Mg-Zr compound Mg3Zr [Cmmm]
functional: GGA-PBEsol
volume: 22 Å³/atom